Compound  Symmetry  Theory  DOS within ~0.2 eV of E_F [states/eV per atom]  Mean magnitude of the group velocity on the Fermi surface [10⁵ m/s]  DOS spin polarization near E_F [%]  G_VRH [GPa]  Polycrystalline Young's modulus (Hill) [GPa]  max. atomic spin moment m_s [μ_B]
NbRuCoAl  Pmmm  GGA-PBEsol  0.698  3.105  39.96  85.17  226.1  0.615